| crystal | symmetry | method | density of Si p states at the Fermi level [per eV per atom of any kind] |
|---|---|---|---|
| tetragonal YIrSi₃ | I4mm | r²SCAN | 0.110 |